Simulation summary

Q: What does PBEsol give for CuGe4Se5 (Immm)?
A: The density of states within about 0.2 eV of the Fermi level is 0.359 states/eV per atom.

Task: estimate the TM result for MoAg₄ (I4/mmm) (constrained to the MoPt₄ lattice) (remark: doubtful).
Answer: density of states within about 0.2 eV of the Fermi level 0.412 states/eV per atom

Q: What does WC give for Sc₂CoGa (P4/mmm)?
A: The density of states within about 0.2 eV of the Fermi level is 0.515 states/eV per atom, the mean Fermi velocity is 4.015 10⁵ m/s, the spin polarisation near the Fermi level is 13.91 % and the largest spin moment on one atom is 0.735 μB.

Q: What does PBEsol give for In₃AlN₂As₂ (Pm)?
A: The density of states within about 0.2 eV of the Fermi level is 0.101 states/eV per atom.

Task: estimate the HISS result for Zn₄NiAuGa₂ (P4/mmm) (constrained to the Zn₄NiCuGa₂ lattice).
Answer: density of states within about 0.2 eV of the Fermi level 0.200 states/eV per atom

Q: What does WC give for PbGe₃ (P4̄m2) (biaxially strained by -1% in the (110) plane)?
A: The density of states within about 0.2 eV of the Fermi level is 0.113 states/eV per atom.

Task: estimate the r²SCAN+rVV10 result for PtNb₂Te₆ (C2/m) (remark: doubtful: the k-mesh, or the interpolation on it, may be too coarse).
Answer: density of states within about 0.2 eV of the Fermi level 0.495 states/eV per atom

Task: estimate the MS0 result for In₃O (P6₃22).
Answer: density of states within about 0.2 eV of the Fermi level 0.216 states/eV per atom

Q: What does LDA give for FeSi (Pm-3m)?
A: The density of states within about 0.2 eV of the Fermi level is 0.370 states/eV per atom.

Q: What does HSE06 give for GeZr₂C₂Sn (I4̄m2)?
A: The density of states within about 0.2 eV of the Fermi level is 0.317 states/eV per atom.

Q: What does PBEsol give for YMnFeGe₂ (I4̄m2) (biaxially strained by +0.75% in the (001) plane)?
A: The density of states within about 0.2 eV of the Fermi level is 0.464 states/eV per atom, the spin polarisation near the Fermi level is -10.44 %, the largest spin moment on one atom is 2.363 μB, the magnetocrystalline anisotropy (positive for an easy axis) is 0.088 meV/atom, the magnetocrystalline anisotropy per volume (positive for an easy axis) is 0.880 MJ/m³ and the orbital moment of the most magnetic element is 0.024 μB.

Task: estimate the PBEsol result for Sr₂CaRuO₆ (I4/m) (biaxially strained by -1.6% in the (001) plane).
Answer: density of states within about 0.2 eV of the Fermi level 0.371 states/eV per atom, spin polarisation near the Fermi level 80.93 %, largest spin moment on one atom 1.241 μB, energy relative to the unstrained cell 4.659 meV/atom and mean in-plane stress, positive in tension -3.421 GPa